When a Zn atom (bonded to 4 O; 2.67 Å from the defect) at an O vacancy holding one H (charge -1; as H on metal; the missing O was bonded to 1 In, 1 Ga and 2 Zn; nearest metals Ga at 1.9 Å, In at 2.2 Å, Zn at 2.2 Å, Zn at 2.7 Å and Zn at 3.6 Å) in a-InGaZnO4 (cooling rate 270 K/ps) is calculated with r²SCAN (remark: such values missed their lab check; a learned potential made the glass; it may ionize in a larger cell; metals trap two of the electrons, and in HSE06 such forms are almost never as stable as charge +1), the ⁶⁷Zn C_Q is -32.6 MHz and the η_Q is 0.83.
We ran transition-state theory on optB88-vdW//r2SCAN+rVV10 on the reaction HfCl4 → HfCl3* + Cl* at a full inhibitor layer of acetic acid (bound by AcOH + OH* → C2H3O2* + H2O; 6.7 per nm²) on amorphous HfO2 with 6.7 OH per 100 Å² of surface (1.19 nm² supercell, gas pressure 10 Pa) (remark: not checked against measurements; from a constrained structure, not a true saddle; one patch of a glass that a learned potential made; other bonds change too; with estimated vibrations) and found that its activation energy for reaction out of the adsorbed state from the Arrhenius equation at 250 °C is 4.53 eV, its log10 of the forward rate constant from the adsorbed state (s⁻¹) at 250 °C is -30.5 and its log10 of the reaction probability at 250 °C is -35.2.
We ran r2SCAN+rVV10 on a surface Ru atom (bonded to 9 Ru, and to F of the adsorbate; level with the adsorbate-free surface's top heavy atom; one of 9 alike) beside reacted SF6 (split into F3S (on Ru) and 3 × F (on Ru)) on clean Ru(0001) (areal coverage of 0.99 per square nanometer) (remark: other products may be lower) and found that its shortest Ru–Ru bond is 2.55 angstrom, its longest Ru-Ru bond distance is 2.78 angstrom and its r(Ru_surf–F_ads) is 2.28 angstrom.
When HCO(ads) → CH(ads) + O(ads) on the Rh(111) surface is calculated with r2SCAN+rVV10//rev-vdW-DF2 (remark: not checked against measurements; the slab's lower magnetic state isn't used), the energy of reaction with all species adsorbed separately is -0.52 eV.
We ran rev-vdW-DF2 on MeSH adsorbed on bare RuO2(110) (undissociated, 0.85 molecules/nm²) (remark: at best metastable, as a reacted form is lower in r2SCAN+rVV10) and found that its shortest bond from adsorbate S to surface Ru is 2.42 angstrom.
When the reaction AlH(CH3)2Cl* → AlH(CH3)2* + Cl* on Al/Rh-terminated RhAl(110) is calculated with r2SCAN+rVV10//rev-vdW-DF2 (remark: this method puts whole depositions too far uphill; a bond is so stretched that an adsorbate may be little more than its pieces), the energy of reaction with all species adsorbed separately is 0.08 eV.
We ran r2SCAN-D4/SMD//B3LYP-D4 on the reaction of HF with Ge(SiH3)F2–SiH3 (model compound for SiGe) that cleaves the Ge–Si linkage in aqueous solution (1 M etchant, +3 explicit H2O, direct reaction, no adduct formed) (remark: this method missed its lab check; the change with temperature is unreliable; ωB97M-V's barriers for Ge and SiGe are far above those from measured etch rates) and found that its log10(k_Eyring/s⁻¹) per bond at 80 °C with 1 mol/L etchant is -10.8.
When polar o-ZrO2 with 6.25% of the cations replaced by Co and 3.12% of the O sites left vacant as compensation (zero stress, single Zr30Co2O62 SQS, single domain, axis 1 ∥ long axis, axis 3 ∥ P (fluorite reference)) is calculated with HSE06 (remark: not checked against measurements), the elastic stiffness C11 is 307 GPa, the elastic stiffness C22 is 369 GPa, the elastic stiffness C33 is 380 GPa, the elastic stiffness C23 is 124 GPa, the elastic stiffness C13 is 93 GPa and the elastic stiffness C12 is 116 GPa.
When AlCl3 on amorphous Ta2O5 with 4.7 OH/nm² (undissociated, 0.79 molecules/nm²) is calculated with HSE06-D3//r2SCAN+rVV10 (remark: not checked against measurements; partly dissociated, with a bond stretched by over 18%; one small patch, and a learned potential made the glass; the surface is metastable, as it has a lower form), the ΔE_ads relative to ½ Al2Cl6(g) is -2.09 eV.
When the gas-phase dissociation GeMeCl → GeMe + Cl is calculated with r2SCAN-D4//ωB97X-D3(BJ) (remark: not checked against measurements), the bond strength (BDE, 0 K) is 4.19 eV.
We ran ωB97M-V/SMD//B3LYP-D4 on the Si-N cleavage reaction in silicon nitride wet etching by aqueous H2PO4⁻ (model cluster Si(OH)3-NH2) (associative pathway, 3 additional explicit waters, etchant concentration 1 mol/L) (remark: this method missed its lab check) and found that its electronic energy of the reactant complex relative to the isolated reactants is -57.7 kJ mol⁻¹, its relative electronic energy of TS1 (Si–O bond forming, separated reactants = 0) is -48.9 kJ mol⁻¹, its ΔE_elec of the intermediate (adduct) vs. separated reactants is -108.5 kJ mol⁻¹, its electronic energy change from the isolated reactants to transition state 2 (Si-N bond dissociation) is -79.4 kJ mol⁻¹ and its relative electronic energy of the product complex (separated reactants set to zero) is -118.5 kJ mol⁻¹.
When the reaction Ir(acac)(CO)2* + H* → Ir(CO)2* + Hacac* on Ir(111) (Hacac: acetylacetone (enol), acac: acetylacetonate) is calculated with harmonic transition-state theory on optB88-vdW//rev-vdW-DF2 (remark: the same calculation in rev-vdW-DF2 missed its lab check on barriers; the saddle is only one stage's, and another may be higher; DFT didn't follow the whole path; the saddle is mainly another motion than the bond's breaking), the log10 of the forward rate constant in s⁻¹ at 200 °C, per site at unit coverages is -4.9, the log10 of the forward rate constant in s⁻¹ at 300 °C, per site at unit coverages is -1.9, the log10 of the forward rate constant in s⁻¹ at 400 °C, per site at unit coverages is 0.3 and the log10 of the backward rate constant in site⁻¹ s⁻¹ at 300 °C and unit coverages is 3.9.